With r²SCAN+rVV10, we obtain for Mg2Al2SbN5 [Pna21] an average volume per atom of 12.0 Å³ per atom.
Calculations on CaNi<sub>3</sub>Mn<sub>4</sub>O<sub>12</sub> [Im-3, No. 204] with r²SCAN+U yield a net spin moment of 0.30 μB/atom.
Calculations on ordered Ta<sub>0.5</sub>Nb<sub>0.5</sub>Bi [P2<sub>1</sub>/m, No. 11] with GGA-PBE yield an E<sub>form</sub> of 0.06 eV/atom.
With r²SCAN, we obtain for Ir2SiB [Pnma] an E<sub>form</sub> of -0.32 eV/atom.